Computed values

Compound & Space group & System & lab value & Method & Remark & Result \\
\hline
AlFe$_3$Si & Pm$\bar{3}$m & - & - & LAK & - & largest spin moment on one atom 2.478 μB \\
Fe$_2$Ca$_3$SrO$_6$ & Cm & - & - & r2SCAN & - & largest spin moment on one atom 3.540 μB \\
LaYCr2O6 & R3 & -1% uniaxial strain along [0001] & - & PBEsol & - & largest spin moment on one atom 2.800 μB \\
SnTiCu$_2$O$_6$ & R3 & - & - & LDA & - & largest spin moment on one atom 0.625 μB \\
MoCoS$_2$Se$_2$ & - & 2D slab, uniaxial strain of -1.5% in the sheet plane, transverse to the shortest primitive vector & - & HSE06 & - & largest spin moment on one atom 1.750 μB \\
PbNi$_2$As & Pnma & - & - & PBE & - & largest spin moment on one atom 0.000 μB \\
Li2NiIn & P-43m & - & - & PBE & - & largest spin moment on one atom 0.000 μB \\
CrNaSSe & R3m & - & - & PBE+U & - & largest spin moment on one atom 3.106 μB \\
cubic CoZrF6 & Fm-3m & +2% biaxial strain in the (110) plane & - & HSE03 & - & largest spin moment on one atom 2.655 μB \\
LiErH$_2$F$_2$ & R3m & under an applied pressure of 8 GPa & - & PBEsol & - & largest spin moment on one atom 2.694 μB \\
Mn4CrO8 & C2/m & - & - & r2SCAN & - & largest spin moment on one atom 4.510 μB \\
NiBr2 & P-3m1 & started as octahedral (1T) & NiBr2 (CdCl2 type, R-3m): ordered moment = 2 μB (for Ni) & LDA & - & largest spin moment on one atom 1.343 μB \\
MnCdSSe & Cm & (001) in-plane biaxial strain of -0.5% & - & optB88-vdW & - & largest spin moment on one atom 4.502 μB; energy relative to the unstrained cell 0.289 meV/atom; mean in-plane stress, positive in tension -0.297 GPa \\
Mn$_3$Nb$_3$Li$_4$Te$_2$O$_{16}$ & Cm & +2.4% axial strain in the [010] direction & - & r2SCAN & not the ground state & largest spin moment on one atom 4.095 μB; energy relative to the unstrained cell 3.600 meV/atom; uniaxial stress, positive in tension 3.765 GPa \\
Tl$_2$CoSr$_2$O$_6$ & Cmce & - & - & PBE+U & - & largest spin moment on one atom 2.390 μB \\
ordered MnS$_{0.5}$Te$_{0.5}$ & Cm & - & - & optB88-vdW & - & largest spin moment on one atom 4.178 μB \\
Ni$_3$SeO$_6$ & R3 & (10$\bar{1}$0) in-plane biaxial strain of +1% & - & PBE+U & not the ground state & largest spin moment on one atom 1.806 μB \\
MnCuSrF$_6$ & P$\bar{3}$1c & - & - & PBE+U & - & largest spin moment on one atom 4.640 μB \\
Ti2V2Pt4B7 & I4/mmm & - & - & PBE & - & largest spin moment on one atom 0.000 μB \\
chromium orthoniobate & I$\bar{4}$m2 & (001) in-plane biaxial strain of +3% & - & r2SCAN & - & largest spin moment on one atom 2.863 μB; mean in-plane stress, positive in tension 11.53 GPa \\
Mn$_2$Cd$_2$SeTe$_3$ & Cm & +4.5% equibiaxial strain in (001), other strain components zero & - & PBEsol & - & largest spin moment on one atom 4.216 μB; mean in-plane stress, positive in tension 3.730 GPa \\
AlNi$_{12}$Co$_{10}$C$_6$ & Fm$\bar{3}$m & - & - & PBE & - & largest spin moment on one atom 1.970 μB \\
Mn$_4$ZnFe$_3$O$_{12}$ & R$\bar{3}$ & - & - & r2SCAN & - & largest spin moment on one atom 4.640 μB \\
NiClI & R3m & under an applied pressure of 4 GPa & - & r2SCAN & - & largest spin moment on one atom 1.459 μB \\